(2,4-dimethylpentadienyl)(ethylcyclopentadienyl)ruthenium adsorbed on a full inhibitor layer of aniline (bound by aniline → C6H6N* + ½ H2; 1.9 per nm²), less one molecule per cell, on clean (0001) surface of ruthenium (supercell area of 1.57 nm²) was studied in r²SCAN+rVV10, where its minimum interatomic distance between C of the adsorbed molecule and Ru of the substrate surface equals 2.35 Å, its precursor Ru height relative to the top of the undisturbed layer (highest heavy atom) equals 2.1 Å and its net Bader charge of the adsorbed molecule equals -0.10 e.